Computed values

Mg2Cd (Fm-3m) was studied in DFT-r2SCAN, where its formation energy equals 0.05 eV/atom. Within DFT-PBEsol, CaSn (Cmcm, no. 63) is found to have a formation energy of -0.71 eV/atom. As measured, it has a formation enthalpy of -38 kcal/mol, or -0.824 eV/atom (298 K). Within DFT-PBEsol, SbCuS2 (P3m1) is found to have a formation energy of -0.24 eV/atom. When SbCuS2 (Pnma) is measured, the formation enthalpy is -119 kJ/mol, or -0.308 eV/atom (298 K, EMF). Within DFT-PBEsol, NbMo (P4/nmm, no. 129) (2 + 2 superlattice) is found to have a formation energy of -0.09 eV/atom.